DFT results

the reaction C2H6* → 2 CH3* on Mo(321) was studied in harmonic transition-state theory on RPBE//rev-vdW-DF2, where its log10 of the reverse rate constant in s⁻¹ at 300 °C, per site at unit coverages equals -10.7 and its log10 of the reactive sticking probability at 300 °C equals -18.0.
cyclo[CH2CH2CH2CH2CH2CH2CH2CH2]* + * → cyclo[CH2CH2CH2CH2CH2CH2CH2CH]* + H* over Rh(211) was studied in harmonic transition-state theory on RPBE//rev-vdW-DF2, where its log10 of the reverse rate constant in s⁻¹ at 300 °C, per site at unit coverages equals 8.3 and its log10 of the reactive sticking probability at 300 °C equals -11.2.
the reaction Ti(cyclo[CCHCHCHCH])Cl3* → TiCl3* + cyclo[CCHCHCHCH]* on Si-terminated C54-TiSi2(111) was studied in harmonic transition-state theory on RPBE//rev-vdW-DF2 (remark: the surface itself rearranges), where its log10 of the reverse rate constant in s⁻¹ at 300 °C, per site at unit coverages equals 5.7.
Within harmonic transition-state theory on r²SCAN+rVV10//rev-vdW-DF2, scission of surface-bound RuH(PF3)3 into surface-bound RuH(PF3)2 and PF3 on Ru(0001) (remark: the same calculation in rev-vdW-DF2 missed its lab check on barriers; a bond is so stretched that an adsorbate may be little more than its pieces; a ligand is bound by another atom than usual; an earlier saddle may be higher) is found to have a log10 of the reverse rate constant in s⁻¹ at 300 °C, per site at unit coverages of 5.9.